DFT results

Within DFT (r2SCAN), a Ga atom (bonded to 4 O; to 5 O without the defect; 3.54 Å from the defect) at an O vacancy (charge +2; the missing O was bonded to 2 In and 1 Ga; nearest metals Ga at 1.8 Å, In at 2.5 Å, In at 2.6 Å, In at 2.9 Å and In at 3.4 Å) in amorphous oxide of In and Ga in the atomic ratio 2:1 (remark: not checked against measurements; a learned potential made the glass; includes a lasting rearrangement of the glass; without the cell's charged background, about 0.2 eV higher per unit of positive charge; with the core hole its sign may differ) is found to have an initial-state Ga 1s binding-energy shift (relative to its element's mean in the defect-free film) of 0.27 eV and an initial-state Ga 1s binding-energy shift (relative to the same atom without the defect) of 0.34 eV.
A Zn atom (bonded to 5 O; to 4 O without the defect; 2.54 Å from the defect) at interstitial H (charge -1; as a hydroxyl; nearest metals Zn at 2.5 Å, Zn at 2.5 Å, Zn at 3.2 Å, Ga at 3.6 Å and In at 3.6 Å) in low-density non-crystalline InGaZnO4 (mass density 4.75 g/cm³) was studied in DFT (r2SCAN) (remark: such values missed their lab check; a learned potential made the glass; metals trap two of the electrons, and in HSE06 such forms are almost never as stable as charge +1), where its quadrupole coupling C_Q of ⁶⁷Zn equals -9.6 MHz and its field-gradient asymmetry η equals 0.69.
Within CCSD(T)//ωB97X-D3(BJ), the gas-phase dissociative electron attachment e⁻ + EtC≡CEt → CH3CH2CCCH2⁻ + CH3 (parent molecule: 3-hexyne) (remark: not checked against measurements) is found to have a thermochemical threshold energy at 0 K of 2.54 eV.
polar orthorhombic (Pca21) ZrO2 with La on 6.25% of the cation sites and compensating vacancies on 1.56% of the O sites ((001) film at +2% biaxial strain, one quasi-random Zr30La2O63 cell) was studied in DFT-PBEsol (remark: not checked against measurements), where its lattice constant a equals 5.390 Å, its lattice constant b equals 5.178 Å and its lattice constant c equals 5.055 Å.
Within HSE06-D3(BJ)//r²SCAN+rVV10, the reaction NH3(g) + CH3* → NH2* + CH4(g) (exchange with a surface group; the molecule's H atom bonds to the surface group's C atom, and the rest of the molecule stays on the surface) at a surface Ga atom on otherwise H-covered GaN(0001) (H on three top atoms in four, a neighbouring Ga bears H, 1.05 nm² cell) (remark: not checked against measurements) is found to have an adsorption energy before reaction (negative if bound) of -1.95 eV, a reaction energy (from the separated reactants to the separated products) of -0.67 eV and a reaction energy (from the separated reactants to the adsorbed products, before desorption) of -0.62 eV.
Within transition-state theory on optB88-vdW//r²SCAN+rVV10 (no better than guessing on published processes), the initial uptake of HfCl4 after the inhibitor trimethoxy(propyl)silane (100 Pa; a layer with a one-molecule gap in each cell wherever it stays) on pristine Ru(0001) compared to a-HfO2 with a surface OH density of 6.7 per nm² (gas-phase precursor at a pressure of 10 Pa) (remark: r2SCAN+rVV10 missed its lab check on sticking probabilities; first steps on ideal surfaces, not a film's selectivity; one patch of a glass that a learned potential made; this approach missed its lab check on selectivity; uptake on Ru(0001) may be too high) is found to have a log10 of the uptake rate on Ru(0001) over that on HfO2 (150 °C) of 0.0.
Within DFT-PBEsol, polar orthorhombic (Pca21) ZrO2 with Mg on 3.12% of the cation sites and compensating vacancies on 1.56% of the O sites ((111) film, +2% biaxial strain, Zr31MgO63 SQS cell, homogeneous polarization switching via the tetragonal phase) (remark: the same calculation in r2SCAN+rVV10 missed its lab check; real films switch at far lower fields) is found to have an intrinsic coercive field from the path's steepest slope (forward) of 6.4 MV/cm and an intrinsic coercive field from the path's steepest slope (backward) of 3.8 MV/cm.
Within DFT-PBEsol, perovskite-phase SrHfO3 with 2 scandium substituted for hafnium and 1 oxygen vacancy for every 8 formula units (lowest-energy configuration found, zero stress, space group Pm, pseudocubic axes a ≤ b ≤ c, single-domain response at 0 K and constant strain) (remark: not checked against measurements) is found to have a permittivity between fields of ±1 MV/cm (along a) of 29.1, a polarization induced by 1 MV/cm (along a) of 2.49 μC/cm² and an energy density stored at 1 MV/cm (along a) of 1.24 J/cm³.
Tetrakis(dimethylamido)hafnium adsorbed on a full inhibitor layer of HCOOH (bound by HCOOH → CHO2* + ½ H2; 7.6 per nm²), less one molecule per cell, on bare Ru(0001) (1.57 nm² cell, gas at 10 Pa) was studied in transition-state theory on rev-vdW-DF2//r²SCAN+rVV10 (remark: not checked against measurements; with estimated vibrations), where its log10 of the equilibrium fractional coverage by the intact molecule, ignoring reactions (250 °C) equals -8.6.
Gd-doped wurtzite AlN with Gd on 8.33% of cation sites ((0001) layer biaxially strained by +1%, one quasi-random Al44Gd4N48 structure, one polar domain) was studied in DFT (LDA) (remark: not checked against measurements), where its piezoelectric constant e33 equals 2.00 C/m², its piezoelectric constant e31 equals -0.66 C/m², its piezoelectric constant e15 equals -0.31 C/m² and its piezoelectric constant e31,f of a clamped film equals -1.45 C/m².
Within r²SCAN+rVV10//rev-vdW-DF2, the reaction Ir(EtCp)(cod)* → Ir(cod)* + (EtCp)* on Ir(111) precovered with 0.6 (EtCp) per nm² (1.61 nm² cell, cod: 1,5-cyclooctadiene) (remark: the same calculation in rev-vdW-DF2 missed its lab check on clean surfaces' barriers; a lower path, on which other bonds change too, may exist; any barrier to entering the layer is left out; the saddle is mainly another motion than the bond's breaking) is found to have an energy of the transition state relative to the gas-phase reactant of -0.37 eV.
Within r²SCAN with HSE06 band edges, Ge on Ta's site in B-Ta2O5 (space group C2/c) (with the pure elements as reservoirs) (remark: not checked against measurements) is found to have a formation energy with Fermi level in mid gap of 5.92 eV and a most stable charge with Fermi level in mid gap of -1 e.